Computed values

crystal	symmetry	functional	valence spin splitting [meV]	valence spin splitting coefficient α [eV Å]	conduction spin splitting [meV]	conduction spin splitting coefficient α [eV Å]
orthorhombic Cs₂KScAs₂	Ibam, No. 72	r2SCAN + spin-orbit coupling	0.00	0.00	0.00	0.00
monoclinic potassium dodecafluoro-closo-dodecaborate (K₂B₁₂F₁₂)	C2/c, No. 15	r2SCAN + spin-orbit coupling	0.00	0.00	0.00	0.00